Calculations on Ce2VCdAs2O2 [P-4m2] with DFT-HSE06 yield a calculated gap of one spin of 2.10 eV.
With DFT-r2SCAN, we obtain for TiTa2Rh3 [Cmmm] a cohesive energy with spin-orbit coupling of 6.50 eV/atom.
Calculations on TaNbO<sub>5</sub> [Pnma] with r2SCAN+SOC yield a valence spin splitting of 0.00 meV, a valence spin splitting coefficient α of 0.00 eV Å, a conduction spin splitting of 0.00 meV and a conduction spin splitting coefficient α of 0.00 eV Å.
With DFT-r2SCAN, we obtain for La<sub>3</sub>Co<sub>2</sub>Zn<sub>9</sub> [Immm] a nearest neighbours (Co–Zn) of 2.52 Å, a nearest neighbours (Zn–Zn) of 2.55 Å and a nearest neighbours (La–Zn) of 3.04 Å.